| Formula | Symmetry | Case | Functional | Remark | Result |
|---|---|---|---|---|---|
| Ba2AuGa | P21/m | - | DFT (r2SCAN) | - | field gradient Vzz (Au) -41.5 ×10²¹ V/m²; field gradient's asymmetry (Au) 0.16; quadrupole coupling size (Au) 549 MHz; highest NQR line (Au) 276 MHz |
| wolframite-type gallium tantalate | P2/c | W_Ta center, in the growth that favours it most | r²SCAN with HSE06 band edges | - | formation energy with Fermi level at valence band top (charge +1) -3.24 eV; formation energy with Fermi level at valence band top (charge 0) 0.73 eV; formation energy with Fermi level at valence band top (charge -1) 5.16 eV; formation energy with Fermi level at valence band top (charge -2) 9.81 eV; formation energy with Fermi level at valence band top (charge -3) 14.84 eV |
| Au2PtSc | P4mm | - | DFT (r2SCAN) | - | field gradient Vzz (Pt) -14.7 ×10²¹ V/m²; field gradient's asymmetry (Pt) 0.00 |
| barium tungstate-II | - | N_O center, site 4e at 0.22 0.73 0.55 | r²SCAN with HSE06 band edges | - | transition level above valence band (+1/-1) 2.16 eV; transition level below conduction band (+1/-1) 2.97 eV |
| Ca2Ge (100) [Pnma]/RuSi (100) [P213] stack | - | - | r²SCAN+rVV10 with HSE06 band edges | - | valence offset (film less substrate) -0.02 eV; conduction offset (film less substrate) 0.03 eV |
| rhodium(III) oxide | Pbcn | Vac_O center, site 4c at 0 0.55 0.25 | DD-RSH-CAM | - | transition level above valence band (-1/-2) 1.91 eV; transition level below conduction band (-1/-2) 0.64 eV |
| cesium tetrachloroaurate | C2/c | - | r²SCAN+rVV10 | - | field gradient Vzz (Au) -2.78 ×10²¹ V/m²; field gradient's asymmetry (Au) 0.71 |
| CsMnGa2(PO4)3·2H2O | C2/c | at 300 K | r²SCAN+U | - | median free path (heat carriers) 19 nm; median lifetime (heat carriers) 6.4 ps |
| α-NaFeO2-type HfSrN2 | - | Vac_N center | DD-RSH-CAM | - | transition level above valence band (+3/+2) 0.60 eV; transition level below conduction band (+3/+2) 0.67 eV |
| Sb (0001) on top of HfO2 (001) (tetragonal zirconia type) | - | - | r²SCAN+rVV10 | this method failed a lab check: a work of adhesion's change between two substrates | contact angle 45 degrees |
| monoclinic zirconia | - | Sr_Zr-N_O | DFT (r2SCAN) | N_O–Sr_Zr(0) is lower with its parts further apart | metastable transition level above valence band (+1/0) 1.15 eV |
| ZrIrIn2 | Cmcm | - | DFT (r2SCAN) | - | field gradient Vzz (Ir) 18.4 ×10²¹ V/m²; field gradient's asymmetry (Ir) 0.15 |